Within PBEsol, the (100) surface plane of CaMnAsH [P4/nmm, #129] (thickness t = 3.8 Å) is found to have a work function of 3.57 eV.

Within DSH, a neutral Na-on-Sb antisite defect (Na_Sb) in NaBa3SbO6 [R-3c, #167] (44-atom simulation cell) is found to have a calculated HOMO-LUMO gap of 2.544 eV, a total spin magnetic moment of the cell of 4 Bohr magnetons and a maximum site-projected spin moment of 0.686 Bohr magnetons.

A neutral S monovacancy (V_S) (site 1 of 4) in Cd3S2Te [Cm, #8] (36-atom simulation cell) was studied in PBEsol, where its calculated largest spacing between adjacent energy levels near the Fermi level equals 1.050 eV and its calculated HOMO-LUMO gap equals 1.050 eV.

Within r²SCAN, the (010) surface plane of Rh2O3(II)-type In2O3 (thickness t = 5.5 Å) is found to have a γ_surf of 1.50 J/m2.